crystal & system & functional & remark & QCC C_Q for Zn-67 [MHz] \\
\hline
amorphous InGaZnO4 (cooled at 3 K/ps) & Zn atom (bonded to 4 O; 2.66 Å from the defect) at an O vacancy holding one H (charge +1; as H on metal; the missing O was bonded to 3 In and 1 Zn; nearest metals In at 2.1 Å, In at 2.1 Å, In at 2.5 Å, Zn at 2.7 Å and Ga at 3.1 Å) & LAK on r²SCAN geometries & such values missed their lab check; a learned potential made the glass & 22.1 \\